Simulation summary

crystal, space group, system, theory, remark, result, measured
Ga4Al3As6Sb, Cm, "neutral Al vacancy (site 1 of 3), supercell of 56 atoms", LDA, -, calculated gap between filled and empty levels 0.000 eV, -
Ga2GeO5, Pnnm, "Se atom occupying an O lattice site (site 2 of 4), 1 of 20 replaced", MS-B86bl, doubtful: it includes the strain energy of another functional's geometry, substitution energy 3.64 eV, -
Mg-Ni-Ga compound Mg2NiGa8, P4/mmm, -, PBEsol, -, density of states within about 0.4 eV of the Fermi level 0.368 states/eV per atom, -
BaVO3Cl, Pnma, "S atom occupying an O lattice site (2-fold site), 1 of 24 replaced", r²SCAN, -, substitution energy 3.06 eV, -
barium tin sulfide BaSnS3, Pnma, "(001)-oriented surface, thickness t = 21.8 Å", PBEsol, -, ionization potential 4.80 eV, -
La-In compound La3In2, Immm, -, MACE-MPA-0 (machine-learned potential), -, volume 32.4 Å³ per atom, -
Hf-Zr-Zn compound HfZr3Zn8, P3m1, "neutral Zr vacancy (next to 1 Hf, 12 Zn and 3 Zr), pure-element reservoirs, 36-atom supercell", r2SCAN+SOC, -, formation energy 1.62 eV, -
Ag-Al compound Ag4Al3, I4mm, -, HSEsol, -, density of states within about 0.4 eV of the Fermi level 0.280 states/eV per atom, -
rubidium thallium iodide RbTl3I4, Cmmm, "neutral O interstitial, pure-element reservoirs, 32-atom supercell", SevenNet-l3i5 (machine-learned potential), doubtful, formation energy 0.22 eV, -
Pt2Se3Te, C2/m, "sheet, 2-layer stack", r2SCAN+rVV10, -, electron affinity 4.63 eV, -
barium indium phosphide BaInP, Pnma, "(100)-oriented surface, thickness t = 7.6 Å", r2SCAN+SOC, doubtful: it includes the strain energy of another functional's geometry, surface energy 0.77 J/m², -
NiSe2V2O10, P-1, "neutral Ni interstitial, 30-atom cell, from the pure elements", SCAN+rVV10, doubtful: it includes the strain energy of another functional's geometry, formation energy 0.20 eV, -
Sc-V-Au compound ScVAu4, P4/mmm, -, PET-OMat-S (machine-learned potential), -, formation energy -0.42 eV per atom, -
scandium niobium germanide Sc2Nb3Ge3, Amm2, "Sb atom occupying a Ge lattice site (site 2 of 4), 1 of 12 replaced", r2SCAN-L, -, density of states within about 0.4 eV of the Fermi level 0.541 states/eV per atom, -
Ta-Ru compound TaRu3, P6_3/mmc, "neutral Ta vacancy, 24-atom cell, Ru-rich growth conditions", r2SCAN+SOC, -, formation energy 3.02 eV, -
tin titanium oxide Sn2TiO4, P4_2/mbc, "As atom occupying a Ti lattice site, 1 of 4 replaced", SevenNet-0 (machine-learned potential), -, substitution energy 6.46 eV, -
NaICl2, P6_3/mmc, "(10-10)-oriented surface, thickness t = 11.4 Å", LAK, -, calculated smallest direct gap 1.885 eV, -
hafnium zirconium germanide HfZrGe2, R-3m, "neutral Zr-on-Hf antisite defect, supercell of 28 atoms", LDA, -, density of states within about 0.4 eV of the Fermi level 0.281 states/eV per atom, -
La-Pd-Ag compound LaPd5Ag2, I4/mmm, "(100)-oriented surface, thickness t = 6.2 Å", r²SCAN, -, density of states within about 0.2 eV of the Fermi level 0.408 states/eV per atom, -
Sc-Hf-Pt-Al compound ScHfPt4Al2, P-6m2, "Zr atom occupying a Hf lattice site, 1 of 4 replaced", r²SCAN, -, substitution energy 0.01 eV, -
NbSn3S8, -, sheet, r2SCAN+rVV10, -, density of states within about 0.4 eV of the Fermi level 0.199 states/eV per atom, -
RbLiCuAs, P21/m, -, AM05, doubtful: it includes the strain energy of another functional's geometry, formation energy -0.35 eV per atom, -
KTlI2, R-3m, "(11-20) surface, 4.9 Å film", LDA, -, electron affinity 2.19 eV, -
cadmium zinc selenide Cd3Zn4Se7, R3, "neutral Se vacancy (next to 1 Cd and 3 Zn), supercell of 28 atoms", HSE06, -, calculated widest gap near the Fermi level 1.968 eV; calculated gap between filled and empty levels 1.968 eV, -
SrGe2, R-3m, "(11-20) surface, 8.2 Å film", PBEsol, -, electron affinity 3.29 eV, -
Gd-Cd compound GdCd3, P6_3/mmc, "(10-10)-oriented surface, thickness t = 11.4 Å", r²SCAN, doubtful, density of states within about 0.2 eV of the Fermi level 0.601 states/eV per atom, -
Ir-Rh-Pd compound IrRhPd, P-3m1, "(0001)-oriented surface, thickness t = 13.3 Å", PBEsol, -, density of states within about 0.2 eV of the Fermi level 1.278 states/eV per atom, -
Bi2Sb4Se4Te5, P1, "neutral Se-on-Sb antisite defect (site 2 of 4), pure-element reservoirs, 30-atom supercell", r2SCAN+D3(BJ), -, formation energy 1.23 eV, -
silver zinc gallium oxide AgZn2GaO4, I-42m, -, PBEsol, -, density of states within about 0.2 eV of the Fermi level 0.214 states/eV per atom; shear modulus (Hill average) 23.64 GPa; Young's modulus (Hill average) 66.97 GPa; elastic constant C11 163.9 GPa; elastic constant C12 134.8 GPa; elastic constant C13 120.8 GPa, -
Ga4SiO8, C2/m, -, BEEF-vdW, -, calculated band gap 2.85 eV, -
zinc oxide ZnO, I4/m, -, vdW-DF2, -, calculated band gap 1.03 eV, ZnO (P63mc): band gap = 3.35 eV (300 K)
Pb6STe5, P-1, "neutral Cu interstitial, pure-element reservoirs, 24-atom supercell", HSE06, doubtful: it includes the strain energy of another functional's geometry, formation energy 0.99 eV, -